{"formula": "Cl2/monoclinic HfO2(001) adsorption system, bare surface", "case": "non-dissociative adsorption, θ = 0.95 nm⁻²", "xc": "r2SCAN+rVV10", "remark": "not checked against measurements; partly dissociated, with a bond stretched by over 18%; the surface is metastable, as it has a lower form; at best metastable, as a reacted form is lower in r2SCAN+rVV10; a bond of the surface opens", "adsorption energy (negative if bound) [eV]": -1.01}
{"formula": "amorphous SiO2 with an areal OH density of 4.1 groups/nm²", "case": "reaction O-H* + O-SnCl3* → (O)2SnCl2* + HCl (later ligand exchange; following O-H* + SnCl4 → O-SnCl3* + HCl; the grafted Sn is bonded to one O and one OH of the surface), surface supercell of 1.45 nm²", "xc": "r2SCAN+rVV10", "remark": "one patch of a glass that a learned potential made", "zero-point correction to the activation barrier [eV]": -0.08, "zero-point correction to the reaction energy (to the separated products) [eV]": -0.14}
{"formula": "surface reaction SiH4_ads → SiH3_ads + H_ads on Ru(0001) with 11.8 × 10¹⁴ cm⁻² of preadsorbed F", "case": "A = 1.02 nm²", "xc": "r2SCAN+rVV10//rev-vdW-DF2", "remark": "not checked against measurements; an adsorbed state may be short-lived", "reaction energy (each species adsorbed separately) [eV]": 0.31}
{"formula": "4H-SiC", "sg": "P6_3mc, hexagonal", "case": "interstitial platinum atom, 4H polytype, charge -1, spin 1/2, about C1 symmetry, nucleus: Si with 2 C at 1.81 to 1.85 Å, 1 Pt at 2.13 Å and 2 Si at 2.54 to 2.57 Å, with the most spin", "xc": "PBEsol on HSE06 geometries", "net spin on the atom (in its Voronoi cell) [electrons]": 0.274}
{"formula": "surface reaction RhCl(PF3)2_ads → Rh(PF3)2_ads + Cl_ads on Rh(111) with 10.2 × 10¹⁴ cm⁻² of preadsorbed O", "case": "A = 1.57 nm²", "xc": "r2SCAN+rVV10//rev-vdW-DF2", "remark": "the same calculation in rev-vdW-DF2 missed its lab check on clean surfaces' barriers; the barrier may be too high, as the path starts above the reactants' lowest state; the slab's lower magnetic state isn't used", "activation barrier from the adsorbed reactant [eV]": 0.80, "energy of the transition state relative to the gas-phase reactant [eV]": -2.12, "energy of the transition state less that on the clean surface, both relative to the gas [eV]": 1.54}
{"formula": "the reaction Ru(Me-amd)(CO)* → Ru(Me-amd)* + CO* on Al/Ru-terminated RuAl(110)", "case": "Me-amd: N,N'-dimethylacetamidinate", "xc": "RPBE//rev-vdW-DF2", "activation barrier from the adsorbed reactant [eV]": 0.55}